compound & space group & system & method & result \\
\hline
rhombohedral CaPd$_4$Ga$_2$Al & R$\bar{3}$m, No. 166 & - & r2SCAN & average Ca Bader charge 1.42 e; average Pd Bader charge -1.02 e; average Ga Bader charge 0.35 e; average Al Bader charge 1.95 e \\
orthorhombic CrRu$_6$Al$_5$ & Cmmm, No. 65 & - & r2SCAN & imaginary dielectric function ε$_2$ (interband only) at 3 eV 16; imaginary dielectric function ε$_2$ (interband only) at 5 eV 7.4 \\
monoclinic YPt$_8$P$_2$ & C2/m, No. 12 & - & r2SCAN & C$_{11}$ 257 GPa; C$_{12}$ 179 GPa; C$_{13}$ 166 GPa; C$_{22}$ 263 GPa; C$_{23}$ 158 GPa; C$_{33}$ 250 GPa \\
La4Co2In5 & P2/m & - & r2SCAN & La 5d projected DOS at the Fermi level (states/eV per La atom) 0.67; La 4f projected DOS at the Fermi level (states/eV per La atom) 0.094; Co 3d projected DOS at the Fermi level (states/eV per Co atom) 0.50; In 5s projected DOS at the Fermi level (states/eV per In atom) 0.040; In 5p projected DOS at the Fermi level (states/eV per In atom) 0.48 \\
monoclinic RbKTe$_5$ & Cm, No. 8 & - & r2SCAN+rVV10 & splitting of the top two valence bands 0.94 eV \\
monoclinic K$_2$Np$_2$PuSe$_6$ & C2/m, No. 12 & - & r2SCAN+rVV10 & mean atomic volume 32.0 Å3/atom \\
hexagonal Sc$_4$AuGeC$_2$ & P$\bar{6}$m2, No. 187 & - & r2SCAN & mean imaginary part of the interband dielectric function from 800 to 2500 nm 15 \\
FeAl3 & Cmcm & - & r2SCAN & reflectivity (450 nm) 43 %; reflectivity (550 nm) 43 %; reflectivity (633 nm) 41 %; reflectivity (650 nm) 41 % \\
orthorhombic GdYO$_3$ & Pnma, No. 62 & - & r2SCAN & average Bader volume of Y 13.4 Å³; average Bader volume of Gd 14.3 Å³; average Bader volume of O 15.1 Å³ \\
orthorhombic Pd$_6$Au$_5$Ge & Immm, No. 71 & - & r2SCAN & L* 81; CIE 1976 a* coordinate 1; color parameter b* 6; C* (CIELAB color) 6 \\
tetragonal Fe$_2$Rh & I4/mmm, No. 139 & - & r2SCAN & slope of ln(magnetic moment) vs. ln(volume) 0.37; bulk modulus (K) 202 GPa \\
tetragonal Pd$_5$PtAg$_4$ & P4/mmm, No. 123 & - & r2SCAN & average Bader volume of Pd 15.9 Å³; average Bader volume of Pt 16.4 Å³; average Bader volume of Ag 15.5 Å³ \\
hexagonal Rb$_6$HgS$_4$ & P6$_3$mc, No. 186 & - & r2SCAN+rVV10 & B$_0$ 23 GPa \\
cubic MnFeNiSi & F$\bar{4}$3m, No. 216 & - & r2SCAN & free-carrier plasma frequency 4.57 eV; √⟨v_F²⟩ 5.43 ×10⁵ m/s; ρ$_{0λ}$ product 13.2 ×10⁻¹⁶ Ω m²; current spin polarization 100 % \\
Ba2NiCu3Si2 & P3m1 & - & r2SCAN & wavelength at the reflectance minimum 430 nm; reflectivity at the dip 29 % \\
tetragonal Sr$_3$Cu$_2$Sc$_2$O$_5$S$_2$ & I4/mmm, No. 139 & - & r2SCAN shifted to the HSE06 gap & n(0) 2.20; high-frequency dielectric constant 4.83; n at 589 nm 2.28; long-wavelength birefringence 0.054; optical birefringence at 589 nm 0.071; Abbe number 18 \\
hexagonal Y$_3$RhPd$_2$Sn$_3$ & P$\bar{6}$2m, No. 189 & - & r2SCAN & Sn 5s electron count per atom (filled states) 1.3; E$_F$-referenced center of mass of the occupied Sn 5s partial DOS -7.83 eV; Sn 5p electron count per atom (filled states) 2.9; E$_F$-referenced center of mass of the occupied Sn 5p partial DOS -2.80 eV \\
ZrTiAsP & P-6m2 & - & r2SCAN & mean imaginary part of the interband dielectric function from 800 to 2500 nm 35 \\
Y4RhGa & C2/c & - & r2SCAN & density of electronic states at ε$_F$ 0.64 per eV per atom \\
orthorhombic Sc$_2$ZrRu & Imm2, No. 44 & recoil-free γ-ray resonance absorption by ruthenium-99 & r2SCAN & isomer shift (IS) at the Ru site relative to Ru metal 0.04 mm/s; eQV_zz(Ru) -0.89 mm/s; V$_{zz}$ at the Ru nucleus -11.5 ×10²¹ V/m²; electric field gradient asymmetry η at the ruthenium nucleus 0.72 \\
tetragonal La$_3$Y$_2$Mg & P4/mmm, No. 123 & - & r2SCAN & density of electronic states at ε$_F$ 0.83 per eV per atom \\
cubic HfFePdAl & F$\bar{4}$3m, No. 216 & - & r2SCAN & DOS at the Fermi level (SOC included) 0.46 per eV per atom \\
tetragonal Ag$_6$ZnAl & P4/mmm, No. 123 & - & r2SCAN & mean atomic volume 16.6 Å3/atom \\
orthorhombic Ba$_5$Sr$_4$Mg$_2$ & Pbam, No. 55 & - & r2SCAN & average Ba Bader charge 0.63 e; average Sr Bader charge -0.04 e; average Mg Bader charge -1.50 e \\